Calculated properties

Ba2CuScO4 (P4/mmm, tetragonal) / phonons at Γ and the response to a field (r²SCAN+U+rVV10) / static relative permittivity supplied to AMSET 17.2 / effective polar optical phonon energy 50 meV